First-principles data

When MgPb$_4$Se$_5$ (C2/m) is calculated with GGA-PBEsol, the formation energy per atom is -0.66 eV atom⁻¹.
We ran GGA-PBEsol on Ti$_3$WPt$_2$ (P4/mmm) and found that its volume per atom is 15.4 Å^3/atom.
We ran r²SCAN on Pd$_5$AgS (P4/mmm) (same cell size and shape as Pd$_5$AgSe) (remark: doubtful) and found that its near-Fermi-level density of states (DOS, window half-width ≈ 0.2 eV) is 0.530 states/eV per atom.
When HfZr3V4Sn4 (Amm2) is calculated with r²SCAN, the average distance from Zr to its 5 nearest neighbors is 2.889 Å.
When MnFe2Rh (I4/mmm) is calculated with MACE-MPA-0 (machine-learned potential), the G$_{VRH}$ is 79.13 GPa, the Young's modulus (Voigt–Reuss–Hill average) is 199.1 GPa, the elastic stiffness constant C$_{11}$ is 231.5 GPa, the elastic stiffness constant C$_{12}$ is 106.0 GPa, the elastic stiffness constant C$_{13}$ is 106.8 GPa and the elastic stiffness constant C$_{33}$ is 156.0 GPa.
When Ba$_2$Sb$_2$O$_5$ (P2$_1$/c) is calculated with GGA-PBEsol, the conduction-band effective mass is 0.53 m_e.
We ran GW (G0W0 from HSE06) on NBrCl (P-1) (biaxially strained by +0.8% in the (100) plane) and found that its computed bandgap energy is 5.04 eV.
When Co2Al2SnSi (Imma) is calculated with HSE, the near-Fermi-level density of states (DOS, window half-width ≈ 0.4 eV) is 0.231 states/eV per atom, the spin polarisation near the Fermi level is 10.31 % and the largest atomic spin magnetic moment is 0.860 μ_B.
We ran PET-OMat-S (machine-learned potential) on NaFeI$_4$ (I-4) and found that its volume per atom is 50.1 Å^3/atom.
When sphalerite (ZnS) (strained +4.5% in shear between [110] and [001]) is calculated with PET-OMAD-S (machine-learned potential), the strain energy per atom is 5.798 meV/atom and the τ$_{shear}$ is 2.155 GPa.
We ran GGA-PBEsol on SrBO3 (P1) and found that its formation energy per atom is -2.47 eV atom⁻¹.
We ran HSE on AlB$_2$PAs$_2$ (Imm2) and found that its volume per atom is 15.6 Å^3/atom.